Calculated properties

According to r²SCAN with half a core hole, an O atom (of a hydroxyl; neighbours Zn at 2.01 Å (which has 4 O), Zn at 2.06 Å (4 O), Zn at 2.10 Å (4 O); H at 0.968 Å; 0.97 Å from the defect) at interstitial H (charge +1; as a hydroxyl; nearest metals Zn at 2.6 Å, Zn at 2.6 Å, Zn at 2.7 Å, Zn at 3.1 Å and Ga at 3.4 Å) in amorphous Ga-Zn oxide (Ga:Zn = 1:5) (remark: such values missed their lab check; a learned potential made the glass; includes a lasting rearrangement of the glass) has a ΔE_onset (O K-edge XAS, relative to the same atom without the defect) of 2.19 eV and an O K-edge NEXAFS centroid shift referenced to the same atom without the defect of 1.16 eV.